Within TASK on r²SCAN geometries, Cd-substituted GaP (F-43m, 1.56% Cd occupancy on the Ga site, 3.9×10²⁰ cm⁻³) (neutral dopants on a regular lattice, r2SCAN cell of the dopant-free crystal, SOC off) (remark: not checked against measurements) is found to have a v_doped/v_undoped (band velocity at the Fermi surface, supercell folding corrected) of 0.91, a spectral weight retained by the unfolded band at EF of 82 %, a Cd-derived fraction of the band at the Fermi level EF of 3.7 % and a host band weight on the substitution site before doping (at the Fermi surface) of 0.4 %.
A defect pair of Sn substituting for Hf and W substituting for Hf in m-hafnium oxide (charge -2, spin 1, about C1 symmetry, nucleus: W with 7 O at 1.97 to 2.21 Å, part of the defect and with the most spin) was studied in PBEsol on HSE06 geometries, where its net spin within the atom's Voronoi cell equals 1.334 electrons.
Within HSE06 on r²SCAN geometries, a Ga atom (bonded to 4 O at 1.83 to 1.90 Å) in gallium zinc oxide (amorphous, 2 Ga per 1 Zn) (pristine, quenched model 3) (remark: such values missed their lab check; a learned potential made the glass) is found to have a ⁷¹Ga C_Q of -12.7 MHz.
Within r2SCAN, a defect pair of S substituting for O and a vacancy on the O sublattice in rutile tin dioxide (ground-state configuration along the migration path) (remark: a rival form or path lies close; not checked against measurements) is found to have a P_min (q = +2, EF at VBM), lowest principal value of the elastic dipole tensor Pij (P > 0 for expansion) of 10.7 eV, a middle eigenvalue of the elastic dipole tensor, charge state +2, EF at the valence band maximum (positive for lattice expansion) of 14.9 eV and a most positive principal value of the elastic dipole tensor for charge state +2, Fermi level pinned at the VBM (positive for an expansive defect) of 22.7 eV.
A defect pair of F substituting for O and Ge substituting for Al in alpha-alumina (charge +1, spin 1/2, about C1 symmetry, nucleus: O with 3 Al at 1.85 to 1.99 Å and 1 Ge at 1.89 Å, 1.89 Å from the atom with the most spin) was studied in PBEsol on HSE06 geometries (remark: this charge is never the stable one), where its isotropic hyperfine interaction with the oxygen-17 nucleus equals -88.9 MHz, its A_dip(¹⁷O) (A∥ = A_iso + 2A_dip) equals -18.4 MHz, its e²qQ/h for ¹⁷O equals 3.05 MHz and its net spin within the atom's Voronoi cell equals 0.112 electrons.
Within r2SCAN, Re substituting for Ti in rutile (titanium dioxide) (charge +3, atom: O with 1 Re at 1.86 Å and 2 Ti at 2.10 to 2.12 Å, 1.9 Å from the defect) is found to have a net Bader charge on O in the ground state of -1.06 e and a defect-induced change in the Bader charge on oxygen of 0.11 e.
Within binary-encounter-Bethe (BEB) theory on G0W0 levels//ωB97X-D3(BJ), gaseous Zn(O2CH)2 (name: bis(formato)zinc) (remark: not checked against measurements) is found to have an electron energy at which the ionization cross section peaks of 106 eV.
Within HSE06, a defect pair of Ga substituting for In and a native O interstitial in cubic indium oxide (energetically preferred configuration in each charge state) (remark: not checked against measurements) is found to have a lowest eigenvalue of the elastic dipole tensor in charge state 0 (positive for lattice expansion) of -3.3 eV, a second-largest principal component of the elastic dipole tensor for charge state 0 (positive if the defect expands the lattice) of -0.4 eV and a largest principal value of the elastic dipole tensor in charge state 0 (positive for lattice expansion) of 2.9 eV.
P at the coincidence interface of Cu(111) with C-terminated 3C-SiC(-1-1-1) (one solute atom per 0.72 nm², matched at 13:9 surface cells, rotated by 13.9°, SiC strained by -1.4% and -1.4%) was studied in r2SCAN (remark: not checked against measurements; an idealized interface, with no sites tried inside the SiC; includes a transfer of charge that parted faces wouldn't have), where its solute segregation energy to the free SiC fracture surface relative to a substitutional site in bulk Cu (negative if bound) equals -1.73 eV.
an O vacancy near the interface of orthorhombic HfO2(100) on amorphous SiO2 (within a-SiO2, 2.1 Å beyond interface 2, first shell of 2 Si) was studied in HSE06 (remark: one site in one model; shallow levels aren't counted), where its stable charge state with the Fermi level at the VBM of orthorhombic HfO2 equals 2 e and its stable charge state with the Fermi level at the CBM of orthorhombic HfO2 equals 0.00 e.
Within PBEsol on HSE06 geometries, a Si dangling bond (backed by three C) with P in place of the Si (charge 0; 0.6 Å into the 4H-SiC from the interface at the Si face (0001) of 4H-SiC; nearest its centre are P at 0.0 Å, C at 1.9 Å and C at 1.9 Å) in a stack of SiO2 on 4H-SiC(0001) and (000-1) (remark: atoms' shifts narrowly missed their lab check; one small model of the interface) is found to have a defect-induced initial-state C 1s binding-energy shift for one atom 1.9 Å from the defect center (3rd highest value among 3 site types at that distance) of 0.38 eV, an initial-state C 1s core-level shift (CLS) in binding energy due to the defect for a single atom at 1.9 Å from its centre (2nd highest in value of 3 inequivalent sites there) of 0.47 eV, a defect-induced C 1s core-level binding energy shift (initial-state approximation, single atom at 1.9 Å from the defect centre, highest-valued of 3 groups there) of 0.53 eV, a defect-induced initial-state Si 2p binding-energy shift averaged over 2 atoms 3.0 Å from the defect center (lower-valued of 2 site types at that distance) of 0.01 eV, an initial-state Si 2p core-level shift (CLS) in binding energy due to the defect for a single atom at 3.0 Å from its centre (higher in value of 2 inequivalent sites there) of 0.07 eV and a Si 2p ΔBE due to the defect (initial state, single atom, r = 3.1 Å from the defect centre) of 0.07 eV.
isolated rhenium adatom on an unsupported 2H-WS2 monolayer was studied in rev-vdW-DF2 (remark: the same atoms are lower as another defect; not checked against measurements), where its ΔHf for q = 0 with hcp Re as the reservoir equals 6.74 eV.
Within harmonic transition-state theory on optB88-vdW//rev-vdW-DF2, the reaction NiCp(NO)* → Ni(Cp)* + NO* on Al/Ni-terminated NiAl(110) precovered with 12.8 Al per nm² (A = 0.94 nm²) (remark: the same calculation in rev-vdW-DF2 missed its lab check on clean surfaces' barriers; the surface itself rearranges; may be too fast, as any rise to the separated fragments isn't counted) is found to have a log10 of the forward rate coefficient in s⁻¹ at 200 °C of 4.5, a log10 of the forward rate coefficient in s⁻¹ at 300 °C of 5.9, a log10 of the forward rate coefficient in s⁻¹ at 400 °C of 6.8 and a log10 of the probability of reaction per surface impingement from the gas at 300 °C of 0.0.
Within transition-state theory on r²SCAN+rVV10, the reaction Si-O + HCl → Si-Cl + H-O of one molecule with one Si-O bond in vitreous Al2SiO5 (at one 1.57 Å bond chosen for a low-energy saddle point, where the Si under attack has 4 O neighbours and the leaving O has 1 Si and 1 Al, its other bond lying at 134° to this one) (remark: not checked against measurements; a learned potential made the glass; other bonds change too; may be several orders of magnitude too high; the search is unsure in glasses with a metal; the attacked bond doesn't fully break; no tunnelling or back reaction) is found to have a base-10 logarithm of the unimolecular rate constant in s⁻¹ for reaction of the pre-reactive complex at 25 °C of 1.4.
An N atom (bonded to 2 C and Ti; one of 2 alike) of intact adsorbed Ti(NMe2)4 on hydroxylated (-111) surface of monoclinic ZrO2 with 4.5 bridging OH groups per nm² (0.75 nm⁻² coverage) was studied in HSE06 ΔSCF on r²SCAN+rVV10 geometries (remark: not checked against measurements; a bond of the surface opens), where its N 1s core-electron binding energy shift ΔCEBE relative to N with 2 C and Ti as bonded neighbours in Ti(NMe2)4 vapour equals -0.38 eV.
Within PW6B95-D3(BJ)//ωB97X-D3(BJ), the bimolecular oxidative-addition reaction between RhH(CO)3(g) and PH3(g) producing RhH2(PH2)(CO)3(g) (remark: the same calculation in ωB97M-V missed its lab check on transition metals' reaction enthalpies) is found to have a ΔH_rxn at 298 K of -5.0 kJ/mol.
Within PBE0-D3(BJ)//ωB97X-D3(BJ), the gas-phase dissociative electron attachment e⁻ + Te(OiPr)2 → Te(OiPr)⁻ + OiPr (remark: not checked against measurements) is found to have a thermochemical threshold at 0 K of 0.50 eV.
Within HSE06, a Ga vacancy with added 3 H near the interface of pseudomorphic Al0.25Ga0.75N on GaN(0001) (4.2 Å into the Al0.25Ga0.75N from interface 1, the Ga face, (0001), of GaN against Al0.25Ga0.75N) (remark: one site in one model; not checked against measurements) is found to have an energy released on binding 3 free H atoms at constant charge 0 of 14.18 eV, a binding energy w.r.t. 3 gas-phase H atoms (positive when bound), mid-gap Fermi level of GaN of 13.97 eV and a binding energy relative to 3 free H atoms (positive if bound), Fermi level at the CBM of GaN of 9.89 eV.
a free-standing GeO2(100) thin film (rutile, P42/mnm, 6 cation layers) ((2×2) cell, 3 HF(ads)/51 Å² on each side) was studied in r²SCAN+rVV10 (remark: not checked against measurements; sensitive to the arrangement of H), where its absolute value of the vacuum-level discontinuity across the film equals 0.53 eV and its ionisation potential shift relative to the clean slab (measured from the bulk valence band maximum, averaged over the two faces) equals -0.46 eV.
Within HSE06 on r²SCAN geometries, an In atom (bonded to 6 O; 3.78 Å from the defect) at an O vacancy holding one H (charge -1; as H on metal; the missing O was bonded to 4 In; nearest metals In at 2.0 Å, In at 2.4 Å, Zn at 2.6 Å, In at 2.8 Å and In at 2.8 Å) in amorphous In-Ga-Zn oxide (In:Ga:Zn = 10:1:1) (remark: such values missed their lab check, which had only other elements; a learned potential made the glass; it may ionize in a larger cell; metals trap two of the electrons, and in HSE06 such forms are almost never as stable as charge +1; includes a lasting rearrangement of the glass) is found to have a ¹¹⁵In C_Q of 256 MHz.
A Zn atom (bonded to 4 O; 3.93 Å from the defect) at interstitial H (charge +1; as a hydroxyl; nearest metals Zn at 2.3 Å, Ga at 2.6 Å, Ga at 2.7 Å, In at 2.9 Å and Zn at 2.9 Å) in amorphous In-Ga-Zn oxide (In:Ga:Zn = 1:1:4) was studied in LAK on r²SCAN geometries (remark: such values missed their lab check; a learned potential made the glass), where its ⁶⁷Zn C_Q equals 20.2 MHz.
the gas-phase silylation ScCp2Cl + SiH4 → Sc(SiH3)CpCl + CpH was studied in ωB97M-V//ωB97X-D3(BJ) (remark: not checked against measurements), where its ΔH_rxn at 298 K equals 217.8 kJ/mol, its free enthalpy of reaction ΔrG at 100 °C and 1 bar equals 200.3 kJ/mol, its free enthalpy of reaction ΔrG at 200 °C and 1 bar equals 196.0 kJ/mol, its free enthalpy of reaction ΔrG at 300 °C and 1 bar equals 191.8 kJ/mol and its free enthalpy of reaction ΔrG at 400 °C and 1 bar equals 187.7 kJ/mol.
The band of the torsion of OH bonded to Si (one mode per cell) at the reacting site before the step O-HfI3* + H2S → O-HfI2(SH)* + HI (earlier: HfI4 binds at O-H and loses I as HI) on α-cristobalite SiO2(101) with 4.9 single silanols per nm² (1.6 nm² cell) was studied in PBEsol (remark: not checked against measurements), where its IR band intensity per simulation cell (electric field along the surface normal) equals 0.3 km/mol.
Sb substituting for Se in ordered Mg0.25Zn0.75Se (No. 215) (ordered compound, μi set to the pure elements) was studied in HSE06 (remark: not checked against measurements), where its midgap formation energy equals 3.06 eV, its lowest-formation-energy charge state at midgap equals -1 e, its formation energy in the +4 charge state with the Fermi level at the valence band maximum equals 1.65 eV, its formation energy in the +3 charge state with the Fermi level at the valence band maximum equals 1.73 eV, its formation energy in the +1 charge state with the Fermi level at the valence band maximum equals 2.48 eV and its formation energy in the 0 charge state with the Fermi level at the valence band maximum equals 3.07 eV.
Within HSE06 on r²SCAN geometries, an In atom (with a share of the trapped electrons; neighbours O at 2.06, 2.20, 2.25, 2.26 and 2.42 Å; nearest metal In at 2.93 Å; 3.33 Å from the defect) at an O vacancy holding one H (charge -1; as H on metal; the missing O was bonded to 2 In and 1 Ga; nearest metals Ga at 1.9 Å, In at 2.3 Å, In at 2.3 Å, In at 3.3 Å and In at 3.5 Å) in amorphous In-Ga-Zn oxide (In:Ga:Zn = 3:2:1) (remark: such values missed their lab check, which had only other elements; a learned potential made the glass; it may ionize in a larger cell; metals trap two of the electrons, and in HSE06 such forms are almost never as stable as charge +1) is found to have a ¹¹⁵In C_Q of -185 MHz and an EFG tensor asymmetry of 0.70.
Within r²SCAN+rVV10, Al2Te3 (monolayer, structure type α-In2Se3) (in a form that is polar, but stacked as AbBaC, on the polar form's lattice) (remark: not checked against measurements) is found to have an energy difference ΔE with respect to the polar phase of 2.84 meV per 5-atom cell.
Within rev-vdW-DF2//r²SCAN+rVV10, the etch step (*Ge)2GeF2 + Br2(g) → (*Ge)GeBrF2 + *GeBr (Br2 breaking the Ge-Ge back bond; once the site has reacted with 1 F2) on F-terminated Ge(111) with one F per top-layer Ge atom (cell area 1.25 nm²) (remark: not checked against measurements; a ligand bridges two atoms, which the equation doesn't show; an adsorbed atom starts beneath the surface; other bonds change too) is found to have a reaction energy relative to the separated reactants of -1.21 eV.
Within HSE06, Ca substituting for Ga in β-gallium oxide (No. 12) (charge 0, spin 1/2, on the Ga site with 6 O at a mean 2.00 Å, about C1 symmetry, nucleus: Ga with 6 O at 1.94 to 2.08 Å, 4.41 Å from the atom with the most spin) is found to have a CQ(⁶⁹Ga) of 11.9 MHz, an asymmetry parameter of the electric-field-gradient (EFG) tensor of 0.30, a net spin within the atom's Voronoi cell of 0.000 electrons and a d contribution to the site's PAW-sphere spin magnetisation of 0.001 electrons.
the reactant complex (RC) of the protolysis WO(NH2)2F2(g) + NH3(g) → WO(NH2)3F(g) + HF(g) (spin-zero state) was studied in ωB97X-D3(BJ), where its entropy change from the isolated reactants at 298 K and 1 bar equals -138.4 J/(mol K) and its overall charge on the first reactant's atoms by Hirshfeld (stockholder) partitioning equals -0.27 e.
Pb-doped Si3Ge (P-4m2, 1.5×10²¹ cm⁻³, 4.17% of Si sites substituted) (ordered-alloy crystal, periodically repeated neutral dopant, C2v site next to 2 Si and 2 Ge, fixed undoped r2SCAN cell, no spin–orbit coupling) was studied in HSE06 on r²SCAN geometries (remark: not checked against measurements; another form is close in energy, and other methods may prefer it), where its number of mobile carriers per dopant in the bands of the host equals 0.00 and its theoretical bandgap from the top of the filled bands to the bottom of the empty bands in the doped cell, on the sampled k-mesh equals 0.778 eV.
the gas-phase ion-pair formation e⁻ + SiF4(NHMe2) → SiF3(NHMe2)⁺ + F⁻ + e⁻ was studied in CCSD(T)//ωB97X-D3(BJ) (remark: not checked against measurements), where its thermochemical threshold at 0 K equals 8.50 eV.
O on N's site next to Si on Al's site in wurtzite AlN (P63mc) (charge 0, Cs symmetry) was studied in HSE06 at r²SCAN's lattice, where its ⟨d(O–Al)⟩ over 3 Al neighbors of the defect O equals 1.795 Å and its ⟨d(Si–N)⟩ over 3 N neighbors of the defect Si equals 1.848 Å.